Calculated properties

formula; space group; system; theory; remark; result
β-CCuNS; R3m, #160; point defect Al_Cu, substituted fraction x = 1/8; SCAN+rVV10; doubtful: it includes the strain energy of another functional's geometry; energy of substitution 1.57 eV
scandium copper phosphide (ScCu4P2); P42/mnm, #136; neutral point defect Vac_Cu, 28-atom supercell, elemental reference states; r²SCAN; -; defect formation energy 0.20 eV
Ta-Nb-W-Mo compound TaNbWMo3; P21/m, #11; (001) slab, 8.5 Å thick film; r²SCAN+SOC; -; vacuum work function 4.08 eV
La3O3Se; R-3, #148; neutral point defect Vac_O, 28-atom supercell, elemental reference states; GGA-PBEsol; -; defect formation energy 6.21 eV
Pd2Si; P4/nmm; (100) surface, 7.4 Å film; TM; -; average DOS within approximately ±0.2 eV of the Fermi level 0.340 states/eV per atom
Ta5Mo; P4/mmm; -; r²SCAN; -; average DOS within approximately ±0.2 eV of the Fermi level 1.101 states/eV per atom
copper bismuth oxide (CuBiO2); Immm, #71; -; r²SCAN; -; "lattice constant a 4.001 angstrom; lattice parameter b 5.912 angstrom; c-axis lattice parameter 11.15 angstrom"
α-lithium azide; -; (010) slab, 9.9 Å thick film; GGA-PBEsol; -; surface energy per unit area 0.20 J m⁻²
Ba-Ag-In compound Ba2Ag3In6; P-62m, #189; (10-10) slab, 22.3 Å thick film; r²SCAN; -; "average nearest-neighbor distance 2.932 angstrom; vertical distance between the film's topmost and bottommost nuclei 19.84 angstrom; shortest nearest-neighbor distance 2.663 angstrom"
CoSn4; P4/nbm; (100) surface, 12.4 Å film; r²SCAN; -; surface energy per unit area 0.81 J m⁻²
rock-salt SnSe; Fm-3m; Zn substituting for Sn, 1 in 16; GGA-PBEsol; -; energy of substitution 0.39 eV
Al2AsInP2; I-4m2, #119; (100) slab, 8.0 Å thick film; r²SCAN+D4; -; surface energy per unit area 0.96 J m⁻²
hafnium titanium sulfide (Hf3TiS8); R-3m, #166; -; HSE06+D3; -; atomic volume 22.4 Å3/atom
Rb2TiCl4Br2; I4/mmm; -; r²SCAN+D3(BJ)-ATM; -; atomic volume 28.7 Å3/atom
Mg-Zn-Al compound Mg3ZnAl3; P63/m, #176; point defect Ga_Al, substituted fraction x = 1/12; r²SCAN; doubtful; average DOS within approximately ±0.4 eV of the Fermi level 0.350 states/eV per atom
Cr-Ir compound CrIr2; Cmcm, #63; (001) slab, 6.4 Å thick film; HSE; -; computed band-gap energy 0.00 eV